Calculated properties

1. single Cl atom on hydroxylated monoclinic-phase ZrO2(-111) with a bridging OH density of 4.5 nm⁻², coverage of 0.75 nm⁻²: r2SCAN+rVV10 min. d(Cl–Zr), adsorbate Cl to surface Zr 2.61 angstrom, shortest H···Cl hydrogen-bond distance (surface O-H donor) 2.26 angstrom
2. α-tin(II) oxide, Cd incorporated on the Sn sublattice (CdSn), at the chemical-potential limit giving the lowest formation energy, Δμ(Cd) = 0 eV, Δμ(Sn) = 0 eV (elemental references): r2SCAN+rVV10 with HSE06 band edges (remark: an unsure finite-size correction; not checked against measurements) defect formation energy at the valence band maximum (q = -1) 0.99 eV, defect formation energy at the valence band maximum (q = -2) 1.72 eV
3. the third transition state in the aqueous cleavage of the Si-O bond of Si(OSiH3)2(OH)-OSiH3 (a cluster model of SiO2) by HF, 3 further explicit waters, etchant at 1 mol/L, associative path; at this point: Si-O breaks: ωB97M-V/SMD//B3LYP-D4 WBI of the Si–O bond to the leaving group 0.19, net atomic charge of the silicon centre from intrinsic atomic orbitals 1.96 e, leaving O atom charge (IAO) -0.87 e
4. clean (0001) surface of cobalt, tricarbonyl(trimethylenemethane)ruthenium adsorbed on a full inhibitor layer of 3-hexyne (bound by hexyne → C6H9* + ½ H2; 3.4 per nm²), surface cell area 1.47 nm²: transition-state theory on r2SCAN+rVV10 (remark: not checked against measurements; with estimated vibrations) decadic logarithm of the molecular desorption rate constant in s⁻¹ at 150 °C 12.8
5. rutile TiO2 supercell (8 formula units) containing 1 oxygen vacancy and 2 Al substituting for Ti, (110) film commensurately strained to a SnO2 substrate, minimum-energy configuration among those examined, P1, ideal rutile axes ordered a ≤ b, single domain, 0 K, all strains held constant: DFT (PBEsol) (remark: the same calculation in r2SCAN+rVV10 missed its lab check; the cell is polar, so this may be a frozen ferroelectric's response; undoped rutile TiO2 comes out much too soft) lowest principal static dielectric constant 31.8, second-largest eigenvalue of the total (electronic + ionic) dielectric tensor 45.9, highest principal value of the static permittivity tensor 58.5
6. cubic indium monoarsenide (InAs) (F-43m, no. 216), tellurium on an arsenic site at a coherent twin boundary (CTB) on (111), twinned by rotation, not reflection, net charge +1: PBEsol on r2SCAN geometries (remark: not checked against measurements) dopant segregation energy at the site closest to the fault plane, taken from the side of the polar fault with the lower dopant energy, negative values meaning segregation is favored -0.015 eV
7. wurtzite AlN with 33.3% In on the cation sublattice, (0001) film, +2% biaxial strain, one Al32In16N48 SQS: HSE06 on r2SCAN+rVV10 geometries (remark: this method missed its lab check) computed bandgap (counting any defect levels) 3.0 eV
8. interstitial Zn in organosilicate glass (SiCOH) where methyl groups number one-third of the Si atoms, q = 0, mean over supercells: r2SCAN meta-GGA (remark: the glass is a bond-switching model) Bader charge of zinc (Zn) at the saddle point of the diffusion hop 0.11 e, M_tot at the migration TS 0 μ_B, distance from Zn to its nearest atom at the transition state of migration 2.59 angstrom, strain energy of the glass at the transition state of migration 0.24 eV
9. amorphous TiO2 with 4.1 OH/nm², H2O adsorbed on a full inhibitor layer of acetic acid (bound by AcOH + OH* → C2H3O2* + H2O; 4.1 per nm²), surface cell area 1.46 nm²: transition-state theory on HSE06-D3(BJ)//r2SCAN+rVV10 (remark: r2SCAN+rVV10 missed its lab check on layers' densities and losses; includes a rearrangement of the surface; one patch of a glass that a learned potential made) Arrhenius activation energy of molecular desorption at 250 °C 0.60 eV, decadic logarithm of the molecular desorption rate constant in s⁻¹ at 150 °C 10.2, decadic logarithm of the molecular desorption rate constant in s⁻¹ at 250 °C 11.6, decadic logarithm of the molecular desorption rate constant in s⁻¹ at 350 °C 12.5, decadic logarithm of the molecular desorption rate constant in s⁻¹ at 450 °C 13.2
10. CH3F adsorbate on Si-terminated RhSi(011) with the MnP structure (lattice axes b < a < c): rev-vdW-DF2 (remark: this method missed its lab check) adsorption energy ΔE_ads (exothermic negative) -0.30 eV, ΔE_form with CH4, HF and H2 gases as the energy reference 0.81 eV
11. SiF3N(CH3)2 dissociation into N(CH3)2 and SiF3 on the Ni-terminated (100) surface of δ-Ni2Si (lattice axes b < a < c): optB88-vdW//rev-vdW-DF2 (remark: the same calculation in rev-vdW-DF2 missed its lab check; DFT didn't follow the whole path) reaction barrier measured from the adsorbed reactant 1.01 eV, transition-state energy relative to the gas-phase reactant -0.17 eV
12. wurtzite AlN with Mg on 16.7% of the cation sites and Ta on 8.33% of the cation sites, (0001) film at -2% biaxial strain, one quasi-random Al36Mg8Ta4N48 cell: r2SCAN meta-GGA (remark: not checked against measurements) v_L along c at constant D 9.35 km/s
13. amorphous indium gallium oxide with an atomic In:Ga ratio of 1:1, Ga atom (bonded to 4 O; to 5 O without the defect; 2.51 Å from the defect) at an O vacancy (charge 0; the missing O was bonded to 3 Ga; nearest metals Ga at 1.5 Å, Ga at 1.7 Å, Ga at 2.5 Å, In at 3.0 Å and Ga at 3.3 Å): r2SCAN meta-GGA (remark: such values missed their lab check; a learned potential made the glass) ⁷¹Ga quadrupolar coupling constant C_Q 27.3 MHz, EFG tensor asymmetry 0.53
14. amorphous gallium zinc oxide with an atomic Ga:Zn ratio of 1:1, O atom (neighbours Zn at 1.94 Å (which has 3 O), Ga at 1.95 Å (5 O), Zn at 2.01 Å (4 O), Zn at 2.14 Å (3 O); 1.97 Å from the defect) at an O vacancy holding one H (charge 0; as H on metal; the missing O was bonded to 1 Ga and 3 Zn; nearest metals Zn at 1.7 Å, Zn at 2.0 Å, Ga at 2.2 Å, Zn at 2.3 Å and Ga at 3.3 Å): LAK on r2SCAN geometries (remark: not checked against measurements; a learned potential made the glass; this form is never the stable one in HSE06) ¹⁷O a_iso -81.0 MHz, ¹⁷O hyperfine coupling A_xx (smallest-magnitude principal value) -67.0 MHz, intermediate-magnitude ¹⁷O A-tensor principal component -67.0 MHz, largest-magnitude principal component of the oxygen-17 hyperfine interaction -108 MHz
15. amorphous In-Ga-Zn-O (In:Ga:Zn = 2:1:1), In atom (with a share of the trapped electrons; neighbours O at 2.13, 2.24, 2.27 and 2.35 Å; nearest metal Zn at 2.73 Å; 3.96 Å from the defect) at interstitial H (charge -1; as a hydroxyl; nearest metals Ga at 2.4 Å, In at 2.7 Å, In at 2.9 Å, Zn at 2.9 Å and In at 3.1 Å): r2SCAN meta-GGA (remark: a learned potential made the glass; the structure isn't a minimum in HSE06; it may ionize in a larger cell; metals trap two of the electrons, and in HSE06 such forms are almost never as stable as charge +1; includes a lasting rearrangement of the glass) Δn_s in the atomic sphere relative to the same atom without the defect 0.13
16. vacancy-compensated Ca-doped Pca2₁ HfO2, Ca on 3.12% of cation sites and vacancies on 1.56% of O sites, (001) film, +1% biaxial strain, Hf31CaO63 SQS cell, single domain, axis 1 = long axis, axis 3 ∥ P (fluorite reference): DFT (PBEsol) (remark: not checked against measurements) elastic modulus C44 84 GPa, elastic modulus C55 77 GPa, elastic modulus C66 112 GPa
17. amorphous In-Ga-Zn-O (In:Ga:Zn = 5:1:3), O atom (bonded to 1 In, 1 Ga and 2 Zn at 1.87 to 2.31 Å), pristine, quenched model 4: r2SCAN meta-GGA (remark: such values missed their lab check; a learned potential made the glass) ¹⁷O quadrupolar coupling constant C_Q 3.73 MHz, EFG tensor asymmetry 0.24
18. reaction Al(SH)3(g) + e⁻ → Al(SH)2⁺(g) + SH⁻(g) + e⁻: ωB97M-V//ωB97X-D3(BJ) (remark: not checked against measurements) 0 K thermochemical threshold energy 8.79 eV
19. isolated Co adatom on F-passivated Si(111) with one F per top-layer Si atom: r2SCAN+rVV10 (remark: may depend on the cell and k-mesh; an idealized termination) nearest-neighbour distance to F at the saddle point for the most facile hop 2.06 angstrom, h_TS of the easiest hop (zero at the clean surface's outermost atom) -0.11 angstrom, unsigned Hirshfeld spin moment of the adatom in the transition state for the easiest hop 1.82 μ_B
20. monoclinic tungstia (WO3) (P21/c, no. 14), As at an interstitial site (As_i): r2SCAN meta-GGA arsenic Bader net charge at a total defect charge of +3 1.89 e
21. O vacancy near the interface of amorphous HfO2 on single-layer MoS2, interface 1, depth 4.2 Å into a-HfO2, 3 hafnium neighbors: HSE06+D3(BJ) (remark: one site in one model; one charge is only metastable; a lower structure may be missing; this method missed its lab check; includes rebonding) configuration coordinate displacement ΔQ for the +2/0 transition 14.0 amu^½ Å
22. hydroxylated β-Ga2O3 substrate, (010) face, OH site density 5.8 nm^-2 (terminal) and 5.8 nm^-2 (bridging), reaction O-ZnEt* + H2O → O-Zn(OH)* + C2H6 (co-reactant's ligand exchange; following O-H* + ZnEt2 → O-ZnEt* + C2H6; the grafted Zn is bonded to one O and two OH of the surface), 1.37 nm² supercell: transition-state theory on ωB97M-V//r2SCAN+rVV10 (remark: r2SCAN+rVV10 missed its lab check on barriers; the barrier may be largely the molecule's release from another site) log10(rate/s⁻¹) per free site from the gas at 1 Torr, 100 °C 3.4, log10(rate/s⁻¹) per free site from the gas at 1 Torr, 200 °C 2.9, log10(rate/s⁻¹) per free site from the gas at 1 Torr, 300 °C 2.7, log10(rate/s⁻¹) per free site from the gas at 1 Torr, 400 °C 2.5, log10 of the rate constant in s⁻¹ from the adsorbed state at 100 °C 5.6, log10 of the rate constant in s⁻¹ from the adsorbed state at 200 °C 7.1
23. reaction of the Cl⁻ anion with Al(OH)2(H2O)–NHAl(OH)2(H2O) (model compound for AlN) that cleaves the Al–N linkage in water, plus 3 explicit H2O, etchant conc. 1 M, route beginning with attachment of the incoming group to the metal: ωB97M-V/C-PCM//B3LYP-D4 (remark: this method missed its lab check; includes the metal's uptake of water; the metal may hold too few waters; forms with a further bridge, which can be much lower, were left out) Gibbs energy change ΔG for forming the prereaction complex from the separated reactants at 25 °C -0.1 kJ mol⁻¹, ΔG of the intermediate vs. separated reactants (bond intact, new ligand other than H2O on the metal, 25 °C) 8.1 kJ mol⁻¹, free energy of the second transition state (Al–N bond breaking) relative to the isolated reactants at 25 °C 41.0 kJ mol⁻¹, G_rel of the product complex (25 °C, reference: infinitely separated reactants) -26.9 kJ mol⁻¹
24. M-phase (P21/c) Hf0.5Zr0.5O2 (011) film with 8 layers of metal ions and vacuum on both sides, layer-by-layer Hf/Zr alternation, 3 O-to-NH substitution(s) per surface in a 38 Å² cell: r2SCAN+rVV10 (remark: not checked against measurements) in-plane surface stress τ in the direction of the 5.11 Å cell vector (positive in tension) -2.49 N/m, diagonal component of the surface stress tensor perpendicular to the 5.11 Å lattice vector (tension taken as positive) 2.07 N/m, magnitude of the surface stress f_xy (x along the 5.11 Å cell edge) 0.65 N/m
25. clean (110) surface of molybdenum, reaction GaMe3 → C3H8Ga* + H* (by C-H scission; GaMe3 = trimethylgallium) at a full inhibitor layer of butanethiol (bound by BuSH → C4H9S* + ½ H2; 5.9 per nm²), surface cell area 1.54 nm²: optB88-vdW//r2SCAN+rVV10 (remark: not checked against measurements) adsorbed-product state energy with respect to the isolated reactants 1.37 eV
26. splitting of chemisorbed SiH3N(CH3)2 into adsorbed SiH2N(CH3)2 and a hydrogen adatom on Si-terminated WSi2(112) with the tetragonal structure: harmonic transition-state theory on r2SCAN+rVV10//rev-vdW-DF2 (remark: the same calculation in rev-vdW-DF2 missed its lab check on barriers; the saddle has no imaginary mode on a rigid slab) log10(k_f/s⁻¹) at 200 °C 8.4, log10(k_f/s⁻¹) at 300 °C 9.0, log10(k_f/s⁻¹) at 400 °C 9.4, 300 °C reverse rate constant per site at unit coverages, log10(k/s⁻¹) -1.2, log10 of the reactive sticking probability at 300 °C 0.0
27. Ni(CO)4(ads) on clean Cu(111), adsorbed as the whole molecule, 1.14 per square nanometre: r2SCAN+rVV10 (remark: this method missed its lab check) adsorbate binding energy E_b (more negative = stronger binding) -1.19 eV
28. monoclinic niobium triselenide (NbSe3) (P21/m, no. 11), geometry optimized at the r²SCAN level, axis convention b < a < c: r2SCAN + Boltzmann transport with a constant mean free path (remark: this method missed its lab check; without dispersion, so weakly bound layers or chains may lie too far apart; so anisotropic that a polycrystal's value can lie far from the mean; numerically unsure, as it hardly conducts in one direction) orientationally averaged weak-field ordinary Hall coefficient at 295 K -63.3 ×10⁻¹⁰ m³/C
29. single Na atom on freestanding monolayer h-BN with a tetravacancy (one N and its three nearest neighbours missing): rev-vdW-DF2 on r2SCAN+rVV10 geometries (remark: not checked against measurements; leaving the opening costs more; this method shows no barrier at that structure) through-plane migration barrier across the sheet from the landing site -0.02 eV
30. monoclinic indium gallium zinc oxide (InGaZnO4) (P2/m, no. 10), P incorporated on the O sublattice (PO), Ga and Zn arranged in rows, +1 charge state, oxygen site bonded to 2 Ga at 1.90 Å and 2 Zn at 1.99–2.34 Å: r2SCAN meta-GGA O Bader charge (one atom, 4.8 Å from the defect center) -1.26 e
31. Σ39 (752)[-111] symmetric tilt grain boundary in bcc W: r2SCAN meta-GGA (remark: this method missed its lab check) excess energy of the grain boundary per unit area 2.730 J m⁻², boundary excess volume V_xs per unit area 0.32 angstrom
32. bare RuAl(110) following hydrogen adsorption, 16.0 × 10¹⁴ cm⁻² H added, reaction H(g) → H(surface), 1.00 nm² supercell: r2SCAN+rVV10 (remark: this method missed its lab check; r2SCAN+rVV10's magnetism here may be an artefact) mean energy of reaction for building up this coverage from zero -2.98 eV